r²SCAN run on rhombohedral Ca2IrRh3 (space group R-3m), neutral missing Rh atom, 24-site supercell, all Δμ = 0 relative to the elemental phases finished: defect formation energy = 1.49 eV
PET-OMat-S (machine-learned potential) run on tetragonal TaNi (space group P4/mmm), neutral B interstitial, Ni-rich limit, 32-atom supercell finished: defect formation energy = 0.35 eV
r²SCAN+D3(BJ) run on Ag2RhBr6 (space group P-31m), neutral Br vacancy, 27-atom cell, from the pure elements finished: defect formation energy = 1.58 eV
SevenNet-0 (machine-learned potential) run on MgCd3Zn2O6 (space group Pm), neutral O vacancy (site 3 of 6), 24-atom cell, from the pure elements finished: defect formation energy = 3.08 eV
r²SCAN+rVV10 run on hexagonal BaNi4Ga6 (space group P-6m2), neutral missing Ga atom (11-fold site), 33-site supercell, all Δμ = 0 relative to the elemental phases finished: defect formation energy = 2.30 eV
r²SCAN run on TaW4Ir5 (space group P4/mmm), neutral Ta vacancy, 40-atom cell, from the pure elements (remark: doubtful) finished: defect formation energy = 3.03 eV
LDA run on cubic Co4B6O13 (space group I-43m), neutral missing B atom, 46-site supercell, all Δμ = 0 relative to the elemental phases (remark: not the ground state; doubtful: it includes the strain energy of another functional's geometry) finished: defect formation energy = 7.39 eV
PET-OMAD-S (machine-learned potential) run on orthorhombic ordered Ba0.75Sr0.25 (space group Cmcm), neutral missing Ba atom (next to 8 Ba), Sr-rich limit, 32-atom supercell finished: defect formation energy = 0.69 eV